Simulation summary

compound  space group  case  theory  remark  result
alpha-quartz SiO2  P3221  C on O's site next to Zr on Si's site, charge +1, spin 1/2, about C1 symmetry, nucleus: O with 2 Si at 1.60 to 1.62 Å, 2.88 Å from the atom with the most spin  PBEsol on HSE06 geometries  a lower, rearranged state exists  Fermi contact hyperfine coupling a_iso of ¹⁷O -5.01 MHz; ¹⁷O dipolar hyperfine coupling T (A∥ = a_iso + 2T) -3.93 MHz; ¹⁷O quadrupole coupling constant -4.83 MHz; spin density integrated over the atom's Voronoi cell 0.023 electrons
Ge at the Ru/TiN coincidence phase boundary, (0001) plane of Ru against the N-terminated (111) plane of TiN  -  one impurity atom per 1.01 nm², near-coincidence match of 16:13 surface cells, in-plane rotation 13.9°, misfit accommodated by straining TiN 0.3% and 0.3%  r2SCAN meta-GGA  not checked against measurements; an idealized interface, with no sites tried inside the TiN  lowest segregation energy, referenced to a substitutional site in bulk Ru (negative values favour segregation) -0.32 eV
added cobalt atom in amorphous SiOₓ at x = 1.5  -  charge state 0, averaged over cells  DD-PBE0 on r²SCAN geometries  not checked against measurements; the glass is a bond-switching model  migration energy barrier to a distance of 10 Å, referenced to the lowest site 1.35 eV
wurtzite gallium mononitride  -  Al interstitial defect (Alᵢ), q = +1, n_def = 1 × 10²⁰ cm⁻³, no scattering by free carriers  r²SCAN + T-matrix and Boltzmann transport  this method missed its lab check on dopants that give free carriers; the defect's scattering is probably a little low  κ_lat perpendicular to c at 300 K 85.2 W/(m K); lattice thermal conductivity along the c axis at 300 K 84.6 W/(m K)